{"compound": "AlTaSe₂Te₂", "system": "2D slab", "method": "DFT (PBEsol)", "calculated E_g [eV]": 0.0}
{"compound": "Sn2S3Se", "space_group": "P3m1", "system": "-1% biaxial strain in the (0001) plane", "method": "GW (G0W0@PBE)", "calculated E_g [eV]": 1.3}
{"compound": "Co₃In₂P₂", "space_group": "#166", "method": "DFT (r2SCAN)", "calculated E_g [eV]": 0.0}
{"compound": "SnGeSiS6", "space_group": "Cc", "method": "DFT (PBEsol)", "calculated E_g [eV]": 1.6}
{"compound": "CuBiO2", "space_group": "Immm", "system": "-2.25% biaxial strain in the (010) plane", "method": "hybrid DFT (HSE06)", "calculated E_g [eV]": 1.6}
{"compound": "Pb3ZnS4", "space_group": "R-3m", "method": "SCAN", "calculated E_g [eV]": 0.5}
{"compound": "Cu₃Au₅", "space_group": "#139", "method": "DFT (PBE)", "calculated E_g [eV]": 0.0}
{"compound": "ordered Hf₀.₅Zr₀.₅W₀.₅Mo₁.₅", "space_group": "#160", "system": "(0001) in-plane biaxial strain of +3%, no out-of-plane cell relaxation", "method": "DFT (PBEsol)", "calculated E_g [eV]": 0.0}